Cs₃Ho₂Br₉ (No. 167) (at 300 K) was studied in r2SCAN+rVV10, where its cutoff frequency for 50% of the phonon heat transport equals 22 cm-1 and its cutoff frequency for 90% of the phonon heat transport equals 138 cm-1. Sr₂SnO₂Se₂ (No. 12) (at 300 K) was studied in DFT-r2SCAN, where its cutoff frequency for 50% of the phonon heat transport equals 54 cm-1 and its cutoff frequency for 90% of the phonon heat transport equals 342 cm-1.